A Nb atom occupying a Zr lattice site in monoclinic O2Zr (P21/c) (charge 0, spin 1/2, about C1 symmetry, nucleus: Nb with 7 O at 2.00 to 2.27 Å, part of the defect and with the most spin) was studied in r2SCAN on HSE06 geometries, where its Voronoi spin population of the atom equals 0.736 electrons.
A pair made of an Al atom occupying a Hf lattice site and a F atom occupying an O lattice site in o-HfO2 (Pca21) (charge -1, spin 1/2, on the O site with 3 Hf at a mean 2.10 Å, about C1 symmetry, nucleus: F with 1 Al at 1.94 Å and 2 Hf at 2.40 to 2.47 Å, part of the defect, 2.47 Å from the atom with the most spin) was studied in PBEsol on HSE06 geometries (remark: this charge is never the stable one; the electron may be partly the host's own), where its Voronoi spin population of the atom equals 0.059 electrons.
A pair made of a Zr atom occupying a Si lattice site and F at an interstitial site in low quartz (O2Si) (charge 0, spin 1/2, about C1 symmetry, nucleus: F with 1 O at 2.05 Å, 1 Zr at 2.07 Å and 1 Si at 2.34 Å, part of the defect, 2.05 Å from the atom with the most spin) was studied in HSE06, where its Voronoi spin population of the atom equals 0.218 electrons, its s-orbital spin population in the atom's PAW sphere equals 0.004 electrons and its integrated p spin density inside the atomic PAW sphere equals 0.213 electrons.
Within DD-PBE0 on HSE06 geometries, a pair made of a Si atom occupying a Hf lattice site and a Si atom occupying a Hf lattice site in ordered Hf0.5Zr0.5O2 (Pc) (polar orthorhombic phase, Hf and Zr in alternate (001) planes, charge -1, spin 1/2, about C1 symmetry, nucleus: Si with 5 O at 1.71 to 1.83 Å, part of the defect, 6.45 Å from the atom with the most spin) (remark: this charge is never the stable one) is found to have a Voronoi spin population of the atom of 0.000 electrons.
A pair made of an Al atom occupying a Si lattice site and a Ti atom occupying a Hf lattice site in hafnon (HfO4Si) (charge 0, spin 1/2, about Cs symmetry, nucleus: Hf with 8 O at 2.10 to 2.41 Å, 2.41 Å from the atom with the most spin) was studied in PBEsol on HSE06 geometries, where its Voronoi spin population of the atom equals -0.007 electrons.
Within r2SCAN on HSE06 geometries, a Co atom occupying a Mg lattice site in MgO (Fm-3m) (charge +2, spin 1/2, about D3d symmetry, nucleus: Mg with 6 O at 2.07 to 2.13 Å, 2.99 Å from the atom with the most spin, mean of 12 alike) is found to have a Voronoi spin population of the atom of 0.001 electrons.
Au on Si's site next to S on Si's site in diamond cubic Si (Fd-3m) (charge +1, spin 1, about C3v symmetry, nucleus: Si with 4 Si at 2.35 to 2.36 Å, 5.93 Å from the atom with the most spin, mean of 6 alike) was studied in HSE06 (remark: the ground state is unsure), where its Voronoi spin population of the atom equals 0.035 electrons, its s-orbital spin population in the atom's PAW sphere equals 0.003 electrons, its integrated p spin density inside the atomic PAW sphere equals 0.014 electrons and its d-projected spin magnetization within the atom's PAW sphere equals 0.001 electrons.
An Ir atom occupying a Si lattice site in β-N4Si3 (P63/m) (charge -1, spin 1, about Cs symmetry, nucleus: Si with 4 N at 1.66 to 1.75 Å, 3.06 Å from the atom with the most spin, mean of 2 alike) was studied in PBEsol on HSE06 geometries (remark: the ground state is unsure), where its Voronoi spin population of the atom equals 0.020 electrons.
Within PBEsol on HSE06 geometries, a pair made of a Cd atom occupying an In lattice site and a Cd atom occupying an In lattice site in zinc blende InP (charge -1, spin 1/2, about C2v symmetry, nucleus: P with 3 In at 2.54 to 2.55 Å and 1 Cd at 2.58 Å, 4.14 Å from the atom with the most spin, mean of 2 alike) (remark: probably depends on the cell's size) is found to have a Voronoi spin population of the atom of 0.076 electrons.
Within r2SCAN on HSE06 geometries, a Co atom occupying a Si lattice site in 3C-CSi (F-43m) (3C polytype, charge 0, spin 1/2, about Cs symmetry, nucleus: Si with 4 C at 1.88 to 1.90 Å, 3.08 Å from the atom with the most spin, mean of 2 alike, the higher in isotropic coupling's size of 2 such) is found to have a Voronoi spin population of the atom of 0.003 electrons.
A W atom occupying a Ti lattice site in tetragonal O3SrTi (charge +1, spin 1/2, about C1 symmetry, nucleus: Ti with 6 O at 1.88 to 2.03 Å, 3.95 Å from the atom with the most spin) was studied in r2SCAN on HSE06 geometries (remark: some of the distortion may be the host's own), where its Voronoi spin population of the atom equals 0.070 electrons.
A pair made of a C atom occupying a N lattice site and a N-on-O antisite defect in sinoite (N2OSi2) (charge +1, spin 1/2, about C1 symmetry, nucleus: Si with 3 N at 1.65 to 1.71 Å and 1 C at 1.83 Å, 1.71 Å from the atom with the most spin) was studied in HSE06, where its Voronoi spin population of the atom equals 0.036 electrons, its s-orbital spin population in the atom's PAW sphere equals -0.001 electrons, its integrated p spin density inside the atomic PAW sphere equals 0.017 electrons and its d-projected spin magnetization within the atom's PAW sphere equals 0.006 electrons.